Relaxed structures from a DFT study of the aqueous equilibrium [Sn(C2H9N2)(OH)(H2O)2]²⁺ + C2H8N2 ⇌ [Sn(C2H8N2)(C2H9N2)(OH)]²⁺ + 2 H2O; ligand, in any protonation state: ethylenediamine

They can include metastable forms and fragments. Learned potentials proposed many of the starting structures.

A dissolved species (4 C, 16 H, 4 N and 1 Sn atoms, charge +2, singlet), relaxed in B3LYP-D4 in a continuum of water:
25
pbc="F F F"
Sn -0.879 -0.345 1.37
N -1.573 -1.788 -0.528
C -0.406 -2.174 -1.344
C 0.779 -2.435 -0.428
N 1.048 -1.23 0.39
H -2.001 -2.615 -0.103
H -2.299 -1.352 -1.102
H -0.608 -3.067 -1.956
H -0.176 -1.342 -2.028
H 1.667 -2.709 -1.018
H 0.554 -3.265 0.259
H 1.715 -1.444 1.138
H 1.493 -0.508 -0.188
N -1.072 1.223 -0.353
C -0.498 2.543 -0.005
C 0.876 2.352 0.618
N 0.756 1.473 1.795
H -2.065 1.314 -0.59
H -0.614 0.852 -1.192
H -0.429 3.183 -0.898
H -1.177 3.028 0.713
H 1.551 1.867 -0.105
H 1.307 3.332 0.876
H 1.669 1.114 2.086
H 0.385 1.996 2.594

A dissolved species (4 C, 18 H, 4 N, 1 O and 1 Sn atoms, charge +2, singlet), relaxed in B3LYP-D4 in a continuum of water:
28
pbc="F F F"
Sn -0.856 0.994 0.193
N -0.086 2.568 -1.585
C 0.182 1.827 -2.831
C -0.895 0.772 -3.032
N -0.924 -0.14 -1.867
H 0.739 3.09 -1.28
H -0.831 3.255 -1.728
H 0.215 2.492 -3.709
H 1.166 1.344 -2.738
H -1.884 1.249 -3.111
H -0.711 0.212 -3.962
H -1.752 -0.743 -1.906
H -0.112 -0.766 -1.893
N 1.615 -0.954 2.503
C 0.247 -1.03 3.09
C -0.693 -1.892 2.26
N -0.784 -1.477 0.846
H 2.001 -1.885 2.3
H 1.59 -0.367 1.601
H -0.119 0.004 3.169
H 0.326 -1.447 4.102
H -0.387 -2.95 2.335
H -1.691 -1.807 2.713
H -1.619 -1.899 0.433
H 0.004 -1.861 0.317
O 1.22 0.557 0.345
H 1.774 1.35 0.281
H 2.265 -0.494 3.152

A dissolved species (4 C, 20 H, 4 N, 2 O and 1 Sn atoms, charge +2, singlet), relaxed in B3LYP-D4 in a continuum of water:
31
pbc="F F F"
Sn -1.374 -1.307 0.01
N -0.042 -2.236 -2.097
C 1.41 -2.135 -2.305
C 1.865 -0.725 -2.638
N 1.605 0.237 -1.532
H -0.542 -1.89 -2.922
H -0.3 -3.222 -2.013
H 1.749 -2.782 -3.132
H 1.918 -2.483 -1.391
H 1.352 -0.341 -3.532
H 2.945 -0.73 -2.834
H 1.913 -0.141 -0.623
H 2.096 1.123 -1.694
N -2.226 0.087 2.104
C -2.046 1.534 2.298
C -0.615 1.914 2.633
N 0.335 1.599 1.531
H -3.225 -0.116 2.02
H -1.91 -0.423 2.935
H -2.676 1.915 3.12
H -2.364 2.051 1.379
H -0.261 1.386 3.53
H -0.563 2.994 2.823
H -0.021 1.928 0.621
H 0.491 0.55 1.402
O 0.548 -1.008 0.889
O -0.983 0.591 -0.884
H 0.567 0.451 -1.402
H 1.247 2.039 1.696
H 0.714 -1.641 1.605
H -1.608 0.78 -1.6

A dissolved species with 12 outer waters (4 C, 40 H, 4 N, 12 O and 1 Sn atoms, charge +2, singlet), relaxed in B3LYP-D4 in a continuum of water:
61
pbc="F F F"
Sn 0.876 1.63 0.889
N -0.486 -0.002 1.745
C 0.059 -0.582 2.989
C 1.501 -1.015 2.757
N 2.29 0.126 2.256
H -0.628 -0.756 1.054
H -1.413 0.425 1.91
H -0.547 -1.442 3.313
H 0.011 0.185 3.778
H 1.922 -1.427 3.687
H 1.53 -1.806 1.996
H 2.627 0.701 3.031
H 3.115 -0.208 1.742
N -0.858 1.487 -0.869
C -0.526 0.438 -1.847
C 0.979 0.409 -2.062
N 1.662 0.209 -0.765
H -1.79 1.344 -0.475
H -0.875 2.407 -1.316
H -1.038 0.595 -2.81
H -0.86 -0.527 -1.441
H 1.324 1.366 -2.483
H 1.249 -0.391 -2.768
H 2.668 0.366 -0.866
H 1.564 -0.766 -0.46
O -1.268 4.824 -0.201
H -0.96 4.822 -1.121
H -0.515 4.48 0.306
O 2.288 -5.384 0.826
H 3.102 -5.861 0.596
H 1.573 -5.98 0.551
O -3.515 3.248 0.195
H -4.252 3.869 0.4
H -2.72 3.808 0.04
O -3.232 1.107 1.958
H -3.301 1.918 1.404
H -3.455 0.384 1.329
O -0.668 -2.557 0.194
H 0.287 -2.667 -0.029
H -1.136 -2.772 -0.625
O -5.669 4.888 0.772
H -5.56 5.391 1.595
H -5.825 5.565 0.095
O 4.231 -1.386 0.458
H 3.472 -1.995 0.275
H 4.903 -1.932 0.892
O -4.161 1.37 -1.693
H -3.917 2.105 -1.076
H -3.56 1.465 -2.448
O 2.847 -2.769 -2.918
H 3.49 -2.031 -2.771
H 2.174 -2.404 -3.512
O -3.656 -0.796 -0.07
H -3.795 -0.078 -0.735
H -2.759 -1.126 -0.234
O 4.606 -0.776 -2.207
H 5.521 -0.915 -2.494
H 4.605 -0.965 -1.236
O 2.045 -2.884 -0.297
H 2.265 -2.933 -1.261
H 2.156 -3.798 0.057

A dissolved species with 12 outer waters (4 C, 42 H, 4 N, 13 O and 1 Sn atoms, charge +2, singlet), relaxed in B3LYP-D4 in a continuum of water:
64
pbc="F F F"
Sn -1.421 2.147 -0.37
N -0.479 3.91 -1.884
C 0.085 3.3 -3.1
C -0.717 2.063 -3.478
N -0.732 1.121 -2.341
H 0.231 4.454 -1.386
H -1.247 4.543 -2.115
H 0.104 4.005 -3.946
H 1.124 3.009 -2.886
H -1.758 2.335 -3.713
H -0.281 1.589 -4.372
H -1.292 0.284 -2.559
H 0.218 0.775 -2.176
N 0.527 0.57 2.658
C -0.943 0.398 2.823
C -1.524 -0.582 1.813
N -1.21 -0.25 0.411
H 1.017 -0.354 2.577
H 0.714 1.155 1.794
H -1.402 1.393 2.732
H -1.135 0.024 3.837
H -1.179 -1.6 2.053
H -2.616 -0.569 1.936
H -1.822 -0.797 -0.197
H -0.26 -0.55 0.178
O 0.561 2.049 0.382
H 1.072 2.876 0.252
H 0.927 1.069 3.46
O -1.737 -1.605 -2.792
H -2.449 -1.89 -2.159
H -1.954 -2.018 -3.641
O 2.18 4.263 -0.36
H 2.751 3.676 -0.916
H 2.778 4.66 0.29
O 1.772 -1.927 2.342
H 1.261 -2.517 1.726
H 1.956 -2.456 3.152
O 2.102 0.311 -0.943
H 1.528 0.918 -0.395
H 2.726 -0.11 -0.303
O 0.832 -2.054 -1.777
H 1.222 -1.188 -1.52
H -0.058 -1.859 -2.15
O -4.8 -0.046 0.14
H -4.768 -0.096 1.108
H -4.295 0.756 -0.073
O 0.478 -3.471 0.539
H -0.486 -3.576 0.685
H 0.568 -2.969 -0.31
O 3.792 -0.936 0.832
H 4.305 -0.313 1.367
H 3.12 -1.32 1.452
O 3.525 2.445 -1.937
H 3.073 1.619 -1.627
H 4.463 2.314 -1.732
O -3.61 -2.308 -0.984
H -3.193 -2.821 -0.257
H -4.022 -1.521 -0.559
O 2.26 -3.391 4.646
H 3.015 -3.995 4.559
H 2.485 -2.832 5.406
O -2.301 -3.821 0.981
H -2.521 -3.529 1.88
H -2.559 -4.756 0.954
